Calculated properties

amorphous InGaZnO4 cooled from the melt at 3 K/ps, defect-free, quenched sample 3 by r2SCAN ΔSCF (remark: such values missed their lab check; a learned potential made the glass) => change in the mean O 1s − In 3d binding energy difference relative to crystalline In2O3 0.18 eV, change in the average O 1s − Ga 2p binding energy difference relative to crystalline β-Ga2O3 -0.24 eV, change in the mean O 1s − Zn 2p binding energy difference relative to crystalline ZnO -0.29 eV